the aqueous cleavage of the Si-Ge bond of SiF3-Ge(SiH3)3 (a cluster model of SiGe) by HF, 3 further explicit waters, etchant at 1 mol/L, associative path by LC-ωPBE-D3(BJ)/SMD//B3LYP-D4 (remark: this method missed its lab check) -> G(reactant complex) − G(separated reactants) at 25 °C 29.6 kJ/mol, G(first intermediate, adduct) − G(separated reactants) at 25 °C 2.5 kJ/mol, G_rel(TS2) at 25 °C (Si–Ge bond rupture, isolated reactants = 0) 84.6 kJ/mol, Gibbs energy of the 2nd intermediate with respect to the infinitely separated reactants at 25 °C (bond ruptured, new group attached to the centre) 79.9 kJ/mol, G(product complex) − G(separated reactants) at 25 °C -62.5 kJ/mol
the aqueous cleavage of the Si-Ge bond of SiH(GeH3)2-GeH3 (a cluster model of SiGe) by water (helped by NH3), 3 further explicit waters, etchant at 1 mol/L, direct path with no adduct by ωB97M-V/C-PCM//B3LYP-D4 (remark: this method missed its lab check) -> G(reactant complex) − G(separated reactants) at 25 °C 45.6 kJ/mol, relative free energy of the first TS at 25 °C (Si–O formation, Si–Ge rupture and H transfer, separated reactants taken as zero) 86.1 kJ/mol, G_rel of the intermediate after bond scission and attachment of a new group to the center (25 °C, reference: separated reactants) 68.9 kJ/mol, ΔG‡(TS2, H transfer) measured from the separated reactants at 25 °C 69.6 kJ/mol, G(product complex) − G(separated reactants) at 25 °C -7.7 kJ/mol
Ti-O bond scission of TiF3-OSi(OH)3 by water in aqueous solution, as a cluster model of Ti silicate, microsolvated by 3 additional waters, hydrolysis in pure water by PBE0-D3(BJ)/SMD//B3LYP-D4 (remark: this method missed its lab check; includes the metal's uptake of water; the metal may hold too few waters; forms with a further bridge, which can be much lower, were left out) -> G(reactant complex) − G(separated reactants) at 25 °C -37.5 kJ/mol, G(product complex) − G(separated reactants) at 25 °C -15.0 kJ/mol
water attack on cluster-modeled SiO2 (Si(OSiH3)F2-OSiH3) with Si-O bond rupture in aqueous solution, with 1 more explicit water, in pure H2O, adduct-forming associative path by PBE0-D3(BJ)/SMD//B3LYP-D4 (remark: this method missed its lab check) -> G(reactant complex) − G(separated reactants) at 25 °C 24.1 kJ/mol, free energy of the Si–O bond-forming transition state TS1 relative to the isolated reactants at 25 °C 39.6 kJ/mol, G(first intermediate, adduct) − G(separated reactants) at 25 °C 35.4 kJ/mol, free energy of the second transition state (2 hydrogen transfers) with respect to the isolated reactants at 25 °C 70.8 kJ/mol, second-intermediate free energy referenced to the free reactants (adduct, 25 °C) 46.7 kJ/mol, free energy of the third transition state (Si-O bond breaking) with respect to the isolated reactants at 25 °C 48.3 kJ/mol